With r2SCAN meta-GGA, we obtain for BaBe3O4 (P-62c, #190) a mass density of 4.39 g/cm³, an E_compound − E_competing phases of 9 meV atom⁻¹ and a crystal binding energy relative to isolated atoms of 6.04 eV per atom.
With r2SCAN+rVV10, we obtain for PbY2O2 (I4/mmm, #139) a mass density of 6.81 g/cm³, an E_compound − E_competing phases of -24 meV atom⁻¹, a crystal binding energy relative to isolated atoms of 6.34 eV per atom and a density of states at the Fermi level of 0.24 per eV per atom.
With r2SCAN meta-GGA, we obtain for YCu2Al (Fm-3m, #225) a mass density of 6.09 g/cm³, an E_compound − E_competing phases of 53 meV atom⁻¹, a crystal binding energy relative to isolated atoms of 4.23 eV per atom and a density of states at the Fermi level of 0.34 per eV per atom.
With r2SCAN+rVV10, we obtain for Rb2NiP2 (Cmcm, #63) a mass density of 3.69 g/cm³, an E_compound − E_competing phases of -37 meV atom⁻¹ and a crystal binding energy relative to isolated atoms of 3.30 eV per atom.
Calculations on delafossite CuScO2 (R-3m) with r2SCAN+U yield a mass density of 4.57 g/cm³ and an E_compound − E_competing phases of 3 meV atom⁻¹.
Calculations on CsTa(PO4)2 (C2/m, #12) with r2SCAN meta-GGA yield a mass density of 4.12 g/cm³, an E_compound − E_competing phases of -26 meV atom⁻¹ and a crystal binding energy relative to isolated atoms of 5.87 eV per atom.
Calculations on Na2Sr6Ir (Fm-3m) with r2SCAN meta-GGA yield a mass density of 2.98 g/cm³, an E_compound − E_competing phases of 6 meV atom⁻¹, a crystal binding energy relative to isolated atoms of 2.34 eV per atom and a density of states at the Fermi level of 0.54 per eV per atom.
With optB86b-vdW, we obtain for BaSi (Cmcm, #63) a mass density of 4.49 g/cm³, an E_compound − E_competing phases of -26 meV atom⁻¹ and a density of states at the Fermi level of 0.31 per eV per atom. In experiments on it, the density is 4.433 g/cm³ (X-ray).
With r2SCAN+rVV10, we obtain for AuScS2 (P63/mmc) a mass density of 5.68 g/cm³ and a crystal binding energy relative to isolated atoms of 4.91 eV per atom.
Calculations on Mg2ZnS3 (Cc, #9) with r2SCAN meta-GGA yield a mass density of 2.69 g/cm³, an E_compound − E_competing phases of 31 meV atom⁻¹ and a crystal binding energy relative to isolated atoms of 3.71 eV per atom.
Calculations on Er2NiS (Cmcm, #63) with r2SCAN meta-GGA yield a mass density of 8.88 g/cm³, an E_compound − E_competing phases of 9 meV atom⁻¹ and a density of states at the Fermi level of 0.62 per eV per atom.
With r2SCAN meta-GGA, we obtain for Ca2HoMoO6 (P2_1/c, #14) a mass density of 5.66 g/cm³ and an E_compound − E_competing phases of 44 meV atom⁻¹.
Calculations on Cs3ErO3 (C2/m, #12) with r2SCAN+rVV10 yield a mass density of 5.63 g/cm³ and an E_compound − E_competing phases of 35 meV atom⁻¹.
Calculations on CsK(BH4)2 (R-3m, #166) with r2SCAN meta-GGA yield a mass density of 1.99 g/cm³, an E_compound − E_competing phases of 2 meV atom⁻¹ and a crystal binding energy relative to isolated atoms of 3.17 eV per atom.
Calculations on Cd4Te3Se (Pmm2, #25) with r2SCAN+rVV10 yield a mass density of 5.74 g/cm³, an E_compound − E_competing phases of 8 meV atom⁻¹ and a crystal binding energy relative to isolated atoms of 2.50 eV per atom.
With r2SCAN+rVV10, we obtain for PbYCuS3 (Pnma, #62) a mass density of 5.90 g/cm³, an E_compound − E_competing phases of -12 meV atom⁻¹ and a crystal binding energy relative to isolated atoms of 4.79 eV per atom. When PbYCuS3 (orthorhombic) is measured, the density is 5.818 g/cm³ (calculated from X-ray cell).
Calculations on Mg3Rh4Sb (R-3m, #166) with r2SCAN meta-GGA yield a mass density of 8.32 g/cm³, an E_compound − E_competing phases of 14 meV atom⁻¹, a crystal binding energy relative to isolated atoms of 4.32 eV per atom and a density of states at the Fermi level of 0.22 per eV per atom.
With r2SCAN+U, we obtain for Cu6FeO8 (Fm-3m, #225) a mass density of 5.05 g/cm³, an E_compound − E_competing phases of 80 meV atom⁻¹ and a density of states at the Fermi level of 0.01 per eV per atom.
Calculations on Mn6Fe7 (C2/m) with r2SCAN meta-GGA yield a mass density of 7.38 g/cm³, an E_compound − E_competing phases of 100 meV atom⁻¹, a crystal binding energy relative to isolated atoms of 3.90 eV per atom and a density of states at the Fermi level of 0.66 per eV per atom.
With r2SCAN meta-GGA, we obtain for Sc2Rh3In (P-3m1) a mass density of 8.67 g/cm³, an E_compound − E_competing phases of 8 meV atom⁻¹, a crystal binding energy relative to isolated atoms of 5.43 eV per atom and a density of states at the Fermi level of 0.19 per eV per atom.
With r2SCANh, we obtain for BaSmCuS3 (Cmcm) a mass density of 5.18 g/cm³ and an E_compound − E_competing phases of -66 meV atom⁻¹.
With r2SCAN+U, we obtain for Cs3Mn3V4O16 (P-1, #2) a mass density of 3.89 g/cm³ and an E_compound − E_competing phases of -18 meV atom⁻¹.
Calculations on Ba6O5 (C2/m, #12) with r2SCAN meta-GGA yield a mass density of 5.75 g/cm³, an E_compound − E_competing phases of 60 meV atom⁻¹, a crystal binding energy relative to isolated atoms of 4.86 eV per atom and a density of states at the Fermi level of 0.27 per eV per atom.
Calculations on Mg4MnB10 (P6/mmm, #191) with r2SCAN meta-GGA yield a mass density of 3.12 g/cm³, an E_compound − E_competing phases of 26 meV atom⁻¹, a crystal binding energy relative to isolated atoms of 5.01 eV per atom and a density of states at the Fermi level of 0.25 per eV per atom.